{"compound": "Hf3Se2Te4", "space_group": "P-3m1, no. 164", "method": "r2SCAN+D3(BJ)", "density of states within about 0.2 eV of the Fermi energy [states/eV per atom]": 0.213, "arithmetic mean of the Voigt and Reuss shear moduli [GPa]": 20.72, "Young's modulus E in the Hill approximation [GPa]": 49.90, "elastic constant C11 [GPa]": 87.66, "elastic constant C12 [GPa]": 14.77, "elastic constant C13 [GPa]": 9.13}